Calculated properties

[r2SCAN+rVV10] polar o-Hf₀.₅Zr₀.₅O₂ with 6.25% of the cations replaced by Gd and 1.56% of the O sites left vacant as compensation, (111) film, εxx = εyy = +2%, single SQS cell (Hf₁₅Zr₁₅Gd₂O₆₃): Q_Bader(Gd), mean = 2.21 e, Q_Bader(Hf), mean = 2.73 e, Q_Bader(Zr), mean = 2.69 e, Q_Bader(O), mean = -1.36 e
[r2SCAN+rVV10] tetragonal (P42/nmc) HfO2 with Gd on 6.25% of the cation sites and compensating vacancies on 1.56% of the O sites, clamped to the polar phase's (111) plane at +2% biaxial strain, in its own lowest orientation, one quasi-random Hf30Gd2O63 cell (remark: the tetragonal cell is distorted, and is tetragonal only on average): Q_Bader(Gd), mean = 2.22 e, Q_Bader(Hf), mean = 2.73 e, Q_Bader(O), mean = -1.37 e